Crystal; Case; Functional; Remark; Result
bare Co(0001); "band of the Mo-Cl stretch of Cl bonded to Co and Mo (mixed with the symmetric Co-O stretch of O bonded to two Co and Mo; 2 modes per cell) at the reacting site after the step MoO2Cl2 → MoOCl2* + O*, 0.8 nm² cell"; rev-vdW-DF2; "not checked against measurements; the product may have lower forms"; IIR per cell (E ⊥ surface) 4.2 km/mol
SiO2 (amorphous, surface OH: 4.1 nm⁻²); "band of the bend of OH bonded to Si (the highest in wavenumber of 3 such; one mode per cell) at the reacting site after the step (O)2Hf(NEtMe)2* + H2O → (O)2Hf(NEtMe)(OH)* + HNEtMe (earlier: Hf(NEtMe)4 binds at O-H and loses NEtMe as HNEtMe, then the grafted group loses NEtMe as HNEtMe to another O-H), simulation cell of 1.5 nm²"; DFT (PBEsol); "not checked against measurements; one small patch, and a learned potential made the glass; the product may have lower forms"; IIR per cell (E ⊥ surface) 32 km/mol
hydroxylated (0001) surface of α-Al2O3 at a bridging OH coverage of 15.3 nm⁻²; "band of the bend of OH bonded to two Al (the highest in wavenumber of 3 such; 5 modes per cell) at the reacting site before the step Ru(dmbd)(CO)3 → Ru(dmbd)(CO)2* + CO (dmbd = 2,3-dimethylbutadiene), simulation cell of 1.4 nm²"; DFT (PBEsol); "not checked against measurements; rough, from few k-points"; in-plane infrared intensity Ix + Iy per cell 480 km/mol
clean Ru(0001) surface; band of the torsion of CH3 bonded to three Ru (2 modes per cell) at the reacting site before the step AlMe2* → AlMe* + Me* (earlier: AlMe3 monomer dissociates at its bond to Me), simulation cell of 1.0 nm²; r²SCAN+rVV10; "not checked against measurements; one Me had left the Al atom beforehand, which the equation doesn't show; other bonds also changed, which the equation doesn't show"; IIR per cell (E ⊥ surface) 0.0 km/mol
InGaZnO4 (amorphous, surface OH: 6.9 nm⁻²); band of the O-H stretch of weakly hydrogen-bonded OH bonded to two Zn (one mode per cell) at the reacting site after the step O-H* + MoO2Cl2 → O-MoO2Cl* + HCl, simulation cell of 1.2 nm²; r²SCAN+rVV10; "not checked against measurements; one small patch, and a learned potential made the glass; the product may have lower forms"; IIR per cell (E ⊥ surface) 48 km/mol
clean Mo(110) surface; band of the N-H stretch of NH bonded to C and two Mo (one mode per cell) at the reacting site after the step aniline → NHPh* + H* (aniline dissociates at a bond to H), simulation cell of 1.1 nm²; rev-vdW-DF2; "not checked against measurements; the product may have lower forms"; IIR per cell (E ⊥ surface) 0.3 km/mol
AlN(10-10), with one NH2 on each top Al and one H on each top N; "band of the Hf-N stretch of N bonded to two C and Hf (mixed with the rock of CH3 bonded to N; rock of CH3 bonded to C; one mode per cell) at the reacting site after the step N-H* + Hf(NEtMe)4 → N-Hf(NEtMe)3* + HNEtMe, 0.9 nm² cell"; DFT (PBEsol); "not checked against measurements; the product may have lower forms"; IIR per cell (E ⊥ surface) 4.5 km/mol
2×1-reconstructed (100) face of silicon with each row consisting of identically oriented NH2–Si–Si–H dimers; band of the wag of NH2 bonded to Si (4 modes per cell) at the reacting site before the step N-H* + HfCl4 → N-HfCl3* + HCl, simulation cell of 1.2 nm²; DFT (PBEsol); "not checked against measurements; rough, from few k-points"; in-plane infrared intensity Ix + Iy per cell 890 km/mol
bare monoclinic HfO2(-111); band of the umbrella of CH3 bonded to Si (2 modes per cell) at the reacting site after the step SiMe2(NMe2)2 → SiMe2(NMe2)* + NMe2*, 1.3 nm² cell; DFT (PBEsol); "not checked against measurements; the product may have lower forms"; IIR per cell (E ⊥ surface) 3.0 km/mol
β-Si3N4(0001) covered with NH2 (6.0 nm⁻²) and NH (6.0 nm⁻²); "band of the rock of CH3 bonded to N (mixed with the antisymmetric deformation of CH3 bonded to N; the highest in wavenumber of 3 such; one mode per cell) at the reacting site after the step N-H* + Mo(NtBu)2(NMe2)2 → N-Mo(NtBu)2(NMe2)* + HNMe2, simulation cell of 1.5 nm²"; rev-vdW-DF2; "not checked against measurements; the product may have lower forms"; IIR per cell (E ⊥ surface) 0.0 km/mol
bare (010)-oriented β-Ga2O3 surface; "band of the C-H stretch of CH3 bonded to Si (mixed with the antisymmetric C-H stretch of CH3 bonded to N; one mode per cell) at the reacting site after the step SiMe3(NMe2) → SiMe3* + NMe2*, simulation cell of 1.4 nm²"; DFT (PBEsol); "not checked against measurements; the product may have lower forms"; IIR per cell (E ⊥ surface) 1.1 km/mol
clean Ir(111) surface; band of the bend of OH bonded to two Ir (2 modes per cell) at the reacting site after the step H2O → OH* + H* (H2O dissociates at a bond to H), simulation cell of 1.0 nm²; DFT (PBEsol); "not checked against measurements; the product may have lower forms"; IIR per cell (E ⊥ surface) 52 km/mol
clean Al(111) surface; "band of the skeletal bend at N bonded to two Al and two C (mixed with the symmetric Al-N stretch of N bonded to two Al and two C; one mode per cell) at the reacting site after the step SiMe3* → SiMe2* + Me* (earlier: SiMe3(NMe2) dissociates at its bond to NMe2), simulation cell of 1.1 nm²"; rev-vdW-DF2; "not checked against measurements; the product may have lower forms"; IIR per cell (E ⊥ surface) 2.7 km/mol
clean Rh(111) surface; band of the Rh-C stretch of CH3 bonded to Al and Rh (one mode per cell) at the reacting site after the step AlMe3 → AlMe2* + Me*, simulation cell of 1.0 nm²; rev-vdW-DF2; "not checked against measurements; the product may have lower forms"; IIR per cell (E ⊥ surface) 1.3 km/mol
(001)-oriented monoclinic WO3 with a bare surface; band of the antisymmetric Hf-Cl stretch of Cl bonded to Hf (one mode per cell) at the reacting site after the step HfCl4 → HfCl3* + Cl*, simulation cell of 1.1 nm²; DFT (PBEsol); "not checked against measurements; the product may have lower forms; rough, from few k-points"; in-plane infrared intensity Ix + Iy per cell 150 km/mol